Computed values

crystal; space group; case; theory; computed band gap [eV]
(110)-oriented intermetallic Ta2MnFe surface; No. 123; 8.6 Å slab; hybrid DFT (HSE06); 0.0